Simulation summary

| formula | symmetry | theory | lowest optical phonon at the zone centre (negative if imaginary) [cm⁻¹] | mean lattice thermal conductivity at 300 K [W/(m K)] | lattice thermal conductivity across the c axis at 300 K [W/(m K)] | mean lattice thermal conductivity at 300 K with a single isotope of each element [W/(m K)] |
|---|---|---|---|---|---|---|
| ordered GaAs$_{0.2}$Sb$_{0.8}$ | I$\bar{4}$m2, tetragonal | r²SCAN | 48.75 | 21.56 | 24.05 | 21.98 |